Computed values

1. tetragonal Ba₂Mn₂Zn₂As₂Te₃ in #119: r2SCAN+rVV10 shear modulus 25 GPa, Young's modulus 64 GPa
2. orthorhombic ScPtSi in #62: DFT (r2SCAN) lowest plasma frequency of any direction 3.02 eV, highest plasma frequency of any direction 5.10 eV, plasma frequency along a 3.11 eV, plasma frequency along b 5.10 eV, plasma frequency along c 3.02 eV, root-mean-square Fermi velocity 5.17 10⁵ m/s
3. monoclinic Y₂MgSiO₆ in #14: r2SCAN+U formation energy -3.5 eV per atom
4. monoclinic RbNaCoMnSe₃ in #12: DFT (r2SCAN) formation energy -0.9 eV per atom